First-principles data

At the transition-state theory on optB88-vdW//r²SCAN+rVV10 level, the reaction OH* + OctPO3H2 → C8H18O3P* + H2O (OctPO3H2 = octylphosphonic acid) on methyl-terminated amorphous SiO2 with residual OH (2.8 Si-CH3 and 1.4 OH per nm²), a model of SiOCH (2.90 nm² cell, gas at 10 Pa) (remark: not checked against measurements; one patch of a glass that a learned potential made; the slab may have a lower form) shows an E_a for desorption of the gaseous product (Arrhenius, 250 °C) of 0.41 eV and a log10 k_des (k_des in s⁻¹) for the gaseous product at 250 °C of 11.1.

According to transition-state theory on optB88-vdW//r²SCAN+rVV10, the reaction Mo(MeCp)(CO)2(NO) → Mo(MeCp)(CO)(NO)* + CO (Mo(MeCp)(CO)2(NO) = dicarbonyl(methylcyclopentadienyl)(nitrosyl)molybdenum) on amorphous Al2O3 surface with an OH density of 7.2 nm⁻² (1.11 nm² cell, gas at 10 Pa) (remark: not checked against measurements; one patch of a glass that a learned potential made; the slab has a lower form) has an E_a for desorption of the gaseous product (Arrhenius, 250 °C) of 0.16 eV and a log10 k_des (k_des in s⁻¹) for the gaseous product at 250 °C of 12.3.

According to transition-state theory on HSE06-D3(BJ)//r²SCAN+rVV10, the reaction NH2* + CF3C2H4SH → C3H4F3S* + NH3 on amorphous Si3N4 film surface with NH2 and NH site densities of 4.3 and 4.3 nm⁻², respectively (1.16 nm² cell, gas at 10 Pa) (remark: not checked against measurements; its edge-sharing tetrahedra may be unusually reactive; one patch of a glass that a learned potential made; the slab has a lower form) has an E_a for desorption of the gaseous product (Arrhenius, 250 °C) of 0.44 eV and a log10 k_des (k_des in s⁻¹) for the gaseous product at 250 °C of 10.6.